LaSiBO₅ stillwellite (#144) was studied in HSE, where its theoretical band gap E_g equals 7.18 eV.
monoclinic tricadmium tellurate was studied in HSE, where its theoretical band gap E_g equals 2.38 eV.
MgAg (Pm-3m) was studied in DFT-LDA, where its theoretical band gap E_g equals 0.00 eV. In experiments on it, the band gap is 0 eV (metallic, no gap).
Within HSE, ZnScAlO₄ (#63) is found to have a theoretical band gap E_g of 4.70 eV.
GaGeSe (#166) was studied in HSE, where its theoretical band gap E_g equals 1.08 eV.
GaNbO3 (C2/m) was studied in HSE, where its theoretical band gap E_g equals 2.41 eV.
Within HSE, CaGe₂Cl₆ (#14) is found to have a theoretical band gap E_g of 4.79 eV.
Within HSE, TlAlSiO₄ (#14) is found to have a theoretical band gap E_g of 4.82 eV.
stannite Cu₂HgGeS₄ (#121) was studied in HSE, where its theoretical band gap E_g equals 1.18 eV. Experiment gives Cu2HgGeS4 (high-temperature orthorhombic, Pmn21) a band gap of 1.6 eV.
AgZnGaS3 (C2221) was studied in HSE, where its theoretical band gap E_g equals 2.44 eV.
Ti7Nb8FeC16 (P-1) was studied in r²SCAN, where its theoretical band gap E_g equals 0.00 eV.
Within r²SCAN, AgPdO₂ (#10) is found to have a theoretical band gap E_g of 0.24 eV.
Ni₂Si₃ (#194) was studied in DFT-LDA, where its theoretical band gap E_g equals 0.00 eV.
cubic SrVO₃ was studied in GGA-PBEsol, where its theoretical band gap E_g equals 0.00 eV.
Within HSE, RbMgCl₃ (rubidium magnesium trichloride) (#194) is found to have a theoretical band gap E_g of 6.45 eV.
Within HSE, ErSeBr (#59) (remark: 4f levels left out) is found to have a theoretical band gap E_g of 3.12 eV.